DFT results

RbAuBr2Cl2 in C2/c, No. 15 | r2SCAN+rVV10 | electron effective mass m_e* at 20° from a 3.0 mₑ | electron effective mass m_e* along the b direction 10 mₑ | effective electron mass at 20° to the ab-plane normal 10 mₑ
Fr2LiRh3F12 in R-3m, No. 166 | DFT (r2SCAN) | ab-plane effective electron mass 4.1 mₑ
Rb3Mg2US6 in C2/m, No. 12 | r2SCAN+rVV10 | electron effective mass m_e* at 17° from a 5.0 mₑ | electron effective mass m_e* along the b direction 6.5 mₑ | effective electron mass at 17° to the ab-plane normal 9.0 mₑ
B2TeO6 in P21/c, No. 14 | DFT (r2SCAN) | electron effective mass m_e* at 3° from a 0.65 mₑ | electron effective mass m_e* along the b direction 2.2 mₑ | effective electron mass at 3° to the ab-plane normal 4.6 mₑ
MnIn(BF4)2 in P-3m1, No. 164 | r2SCAN+U | ab-plane effective electron mass 3.7 mₑ | electron m* (∥ c) 0.87 mₑ
AuSbSe in C2/c, No. 15 | r2SCAN+rVV10 | electron effective mass at 16° from the normal to the bc plane 0.13 mₑ | electron effective mass m_e* along the b direction 0.32 mₑ | effective electron mass at 16° to the c direction 0.40 mₑ
Tb3CuGeSe7 in P63, No. 173 | DFT (r2SCAN) | ab-plane effective electron mass 0.72 mₑ | electron m* (∥ c) 0.35 mₑ
NaCdAlF6 in Pnma | DFT (r2SCAN) | electron effective mass m_e* along the b direction 0.57 mₑ | electron m* (∥ a) 0.73 mₑ | electron m* (∥ c) 0.85 mₑ
C24H20Cl2O2 in P-1, No. 2 | r2SCAN+rVV10 | electron effective mass m_e* at 6° from a 2.4 mₑ | effective mass of electrons at an angle of 13° to [11−1] 3.8 mₑ | effective mass of electrons at an angle of 21° to [1−1−1] 9.4 mₑ
KSr2IO6 in P21/c, No. 14 | DFT (r2SCAN) | electron effective mass m_e* along the b direction 0.60 mₑ | electron effective mass m_e* at 4° from a 0.70 mₑ | effective electron mass at 4° to the ab-plane normal 0.75 mₑ
Ca3Ce2HfN6 in C2/m, No. 12 | DFT (r2SCAN) | effective electron mass at 7° to the ab-plane normal 4.5 mₑ | electron effective mass m_e* at 7° from a 14 mₑ | electron effective mass m_e* along the b direction 17 mₑ
TiP2H8Br6 in P-3m1, No. 164 | r2SCAN+rVV10 | ab-plane effective electron mass 3.9 mₑ | electron m* (∥ c) 11 mₑ